Simulation summary

ScPd2Zn10 (Fmmm) by DFT (r2SCAN) => worst-axis resistivity scaling figure of merit ρ0 × λ 12.8 ×10⁻¹⁶ Ω m²
CsAlAs2O7 (P-1) by DFT (r2SCAN) => energy above the convex hull 0.0 meV per atom, E_coh per atom 4.68 eV atom⁻¹, ρ_calc 4.34 g/cm^3
Li2Pb3NpSe6 (C2/m) by r²SCAN+rVV10 => closest Np–Se contact distance 2.82 angstrom, closest Li–Se contact distance 2.83 angstrom, closest Pb–Se contact distance 3.00 angstrom
Fe4Pt5Ag (P4/mmm) by DFT (r2SCAN) => ε2^inter(3 eV) 16, ε2^inter(5 eV) 6.2
AlCl5 (Cm) by r²SCAN+rVV10 => hole mass along the b-axis 0.62 m₀, effective hole mass along a direction tilted 6° from the normal to the a–b plane 22 m₀
C17H15BrO3 (P-1) by r²SCAN+rVV10 => hole effective mass along [100] 3.6 m₀, effective mass of holes at 6° to the b-axis 40 m₀
SrMg3TiN4 (Cm) by DFT (r2SCAN) => single-crystal elastic constant C11 193 GPa, single-crystal elastic constant C12 79.4 GPa, single-crystal elastic constant C13 78.6 GPa, single-crystal elastic constant C22 221 GPa, single-crystal elastic constant C23 61.2 GPa, single-crystal elastic constant C33 179 GPa
Zr2Ni3PdIn2 (P-4m2) by DFT (r2SCAN) => closest Zr–Ni contact distance 2.71 angstrom, closest Ni–In contact distance 2.73 angstrom, closest Pd–In contact distance 2.77 angstrom